Simulation summary

BEEF-vdW on rev-vdW-DF2 geometries gives an ordered monolayer of the amine C6H7N (R-NH2 → RNH2*, R = phenyl) on bare (10-10)-oriented GaN surface (3.04 molecules/nm², 1 per cell) (remark: not checked against measurements; protons moved, so the layer isn't quite the equation's product) a ΔE_rxn per molecule (vs uncoated surface + gas, negative if favourable) of -2.22 eV.
r2SCAN+rVV10 on rev-vdW-DF2 geometries predicts that an ordered monolayer of the thiol C12H10S (R-SH → RS* + ½ H2, R = biphenyl-4-yl) on bare RuAl(110) (3.99 molecules per nm², 2 per cell) (remark: not checked against measurements; r2SCAN+rVV10's magnetism here may be an artefact) has a ΔE_rxn per molecule (vs uncoated surface + gas, negative if favourable) of -2.90 eV and a work function Φ of the uncoated substrate of 4.81 eV.
BEEF-vdW on rev-vdW-DF2 geometries predicts that an ordered monolayer of the carboxylic acid C13H23F3O2 (R-COOH → RCOO* + H*, R = 12,12,12-trifluorododecyl, H* on a surface anion) on rutile SnO2, clean (110) surface (4.66 molecules/nm², 2 per cell) (remark: not checked against measurements; sensitive to the slab's thickness; not every molecule is bonded to the surface; protons moved, so the layer isn't quite the equation's product) has a ΔE_rxn per molecule (vs uncoated surface + gas, negative if favourable) of -2.24 eV.
rev-vdW-DF2 gives an ordered monolayer of the amine C8H19N (R-NH2 → RNH2*, R = octyl) on bare wurtzite ZnO(10-10) (4.47 molecules per nm², 3 per cell) (remark: not checked against measurements) a ΔE_rxn per molecule (vs uncoated surface + gas, negative if favourable) of -1.87 eV and a reaction energy per unit area relative to the uncoated surface and gas-phase molecules (negative = favorable) of -8.4 eV/nm².
rev-vdW-DF2 predicts that an ordered monolayer of the thiol C4H10S (R-SH → RS* + ½ H2, R = butyl) on bare CoSi2(111), ending in a Si-Co-Si trilayer (4.1 molecules/nm², 2 per cell) (remark: not checked against measurements) has a ΔE_rxn per molecule (vs uncoated surface + gas, negative if favourable) of -1.57 eV, a reaction energy per unit area relative to the uncoated surface and gas-phase molecules (negative = favorable) of -6.4 eV/nm² and a work function Φ of the uncoated substrate of 5.32 eV.
BEEF-vdW on rev-vdW-DF2 geometries gives an ordered monolayer of the thiol C7H8S (R-SH → RS* + ½ H2, R = benzyl) on pristine Rh(111) (4.02 molecules/nm², 2 per cell) (remark: not checked against measurements) a ΔE_rxn per molecule (vs uncoated surface + gas, negative if favourable) of -1.86 eV and a work function Φ of the uncoated substrate of 5.36 eV.
rev-vdW-DF2 predicts that an ordered monolayer of the amine C4H11N (R-NH2 → RNH2*, R = butyl) on adsorbate-free α-Al2O3(1-102) (4.11 molecules/nm², 1 per cell) (remark: not checked against measurements) has a ΔE_rxn per molecule (vs uncoated surface + gas, negative if favourable) of -1.98 eV and a reaction energy per unit area relative to the uncoated surface and gas-phase molecules (negative = favorable) of -8.1 eV/nm².
r2SCAN+rVV10 on rev-vdW-DF2 geometries gives an ordered monolayer of the alcohol C4H10O (R-OH → RO* + ½ H2, R = butyl) on pristine Ir(111) (3.93 molecules/nm², 1 per cell) (remark: not checked against measurements; a thicker slab probably binds a little more strongly) a ΔE_rxn per molecule (vs uncoated surface + gas, negative if favourable) of -0.37 eV.
r2SCAN+rVV10 on rev-vdW-DF2 geometries predicts that an ordered monolayer of the phosphonic acid C7H9O3P (R-PO(OH)2 → RPO3H* + ½ H2, R = benzyl) on bare Pt(111) (5 molecules per nm², 2 per cell) (remark: not checked against measurements) has a ΔE_rxn per molecule (vs uncoated surface + gas, negative if favourable) of -1.15 eV and a work function Φ of the uncoated substrate of 5.83 eV.
BEEF-vdW on rev-vdW-DF2 geometries gives an ordered monolayer of the thiol C10H5F17S (R-SH → RS* + ½ H2, R = 1H,1H,2H,2H-perfluorodecyl) on pristine Ti(0001) (2.69 molecules/nm², 1 per cell) (remark: not checked against measurements; r2SCAN+rVV10's magnetism here may be an artefact; without spin, though the layer may be magnetic) a ΔE_rxn per molecule (vs uncoated surface + gas, negative if favourable) of -3.44 eV.
optB88-vdW on rev-vdW-DF2 geometries predicts that an ordered monolayer of the phosphonic acid C6H2F5O3P (R-PO(OH)2 → RPO3H* + ½ H2, R = pentafluorophenyl) on pristine Cu(100) (2.63 molecules/nm², 1 per cell) (remark: not checked against measurements) has a ΔE_rxn per molecule (vs uncoated surface + gas, negative if favourable) of -2.07 eV.
r2SCAN+rVV10 on rev-vdW-DF2 geometries gives an ordered monolayer of the thiol C10H5F17S (R-SH → RS* + ½ H2, R = 1H,1H,2H,2H-perfluorodecyl) on bare θ-TaN(0001), ending in Ta (2.69 molecules/nm², 1 per cell) (remark: not checked against measurements; the uncoated surface has a lower, rebuilt form) a ΔE_rxn per molecule (vs uncoated surface + gas, negative if favourable) of -4.09 eV.
r2SCAN+rVV10 on rev-vdW-DF2 geometries predicts that an ordered monolayer of the phosphonic acid C12H24F3O3P (R-PO(OH)2 → RPO3H* + ½ H2, R = 12,12,12-trifluorododecyl) on pristine Ta(110) (4.35 molecules/nm², 1 per cell) (remark: not checked against measurements) has a ΔE_rxn per molecule (vs uncoated surface + gas, negative if favourable) of -4.24 eV and a work function Φ of the uncoated substrate of 5.01 eV.
BEEF-vdW on rev-vdW-DF2 geometries predicts that an ordered monolayer of the phosphonic acid C6H7O3P (R-PO(OH)2 → RPO3* + H2, R = phenyl) on pristine Ag(111) (3.47 molecules/nm², 1 per cell) (remark: not checked against measurements) has a ΔE_rxn per molecule (vs uncoated surface + gas, negative if favourable) of -0.06 eV and a work function Φ of the uncoated substrate of 4.63 eV.
BEEF-vdW on rev-vdW-DF2 geometries gives an ordered monolayer of the thiol C6H6S (R-SH → RS* + ½ H2, R = phenyl) on bare (110)-oriented NiAl surface (4.33 molecules/nm², 2 per cell) (remark: not checked against measurements) a ΔE_rxn per molecule (vs uncoated surface + gas, negative if favourable) of -1.02 eV and a work function Φ of the uncoated substrate of 4.89 eV.
rev-vdW-DF2 gives an ordered monolayer of the thiol C11H25NS (R-SH → RS* + H*, R = 11-aminoundecyl, H* on a surface anion) on bare monoclinic HfO2(001) (2.53 molecules per nm², 2 per cell) (remark: not checked against measurements; the surface may rebuild to a lower form) a ΔE_rxn per molecule (vs uncoated surface + gas, negative if favourable) of -2.41 eV and a reaction energy per unit area relative to the uncoated surface and gas-phase molecules (negative = favorable) of -6.1 eV/nm².